{"compound": "Mo grown pseudomorphically on Pd(111)", "system": "1 ML thick", "method": "r²SCAN+rVV10", "remark": "the slab's magnetism may be an artefact", "work function Φ [eV]": 5.49, "shortest adlayer–Pd(substrate) interatomic distance, first adlayer [Å]": 2.68, "QTAIM (Bader) charge per atom of the first layer [e]": 0.29, "magnitude of the topmost atomic layer's Hirshfeld magnetic moment per atom (spin only) [μB]": 0.02, "d-band center of the top layer relative to the Fermi level [eV]": -0.21}